Computed values

formula	symmetry	case	method	result	measured
SiGe	P63mc	-	r²SCAN	formation enthalpy 0.02 eV/atom	-
monoclinic Y₂Sc₃N₅	C2/m, monoclinic	-	PBEsol	mean Y–neighbor distance (6 nearest neighbors) 2.364 Å	-
rhombohedral TiTaCN	R3m, rhombohedral	neutral Ti vacancy, simulation box of 28 atoms	PBE	density of states within about 0.4 eV of the Fermi energy 0.263 states/eV per atom	-
hexagonal-diamond Ge	-	(112̄0) face, 4.1-Å-thick slab passivated with hydrogen	RPBE	ionization energy 5.23 eV	-
rhombohedral CdSnSb₂	R3m, rhombohedral	neutral Sb vacancy (next to 1 Cd and 3 Sn), simulation box of 28 atoms	PBE	density of states within about 0.4 eV of the Fermi energy 0.340 states/eV per atom	-
θ-Al₂O₃	C2/m, monoclinic	(1 0 0) face, 5.8 Å slab	HSE06	ionization energy 8.25 eV	-
diamond (C)	-	(1 1 1) face, 6.2-Å-thick slab passivated with hydrogen	HSE06	calculated E_gap 3.65 eV	bulk C (diamond, Fd-3m): band gap 5.5 eV (bulk)
trigonal Pd₅Ni	P3̄m1, trigonal	(101̄0) face, 4.8 Å slab	PET-OMat-S (machine-learned potential)	surface formation energy 1.51 J m-2	-
tetragonal Zn₂C	P4₂/mnm, tetragonal	-	PBEsol	density of states within about 0.2 eV of the Fermi energy 0.100 states/eV per atom	-
cubic CoAl	P2₁3, cubic	-	r²SCAN	density of states within about 0.4 eV of the Fermi energy 0.762 states/eV per atom	-
orthorhombic Hf₂Ti₂NbC₄N	Imm2, orthorhombic	-	PBEsol	cell volume per atom 11.0 Å³/atom	-
GaAlAs2	C2	(100) surface, 14.2 Å film	PBE0@PBE	ionization energy 5.87 eV	-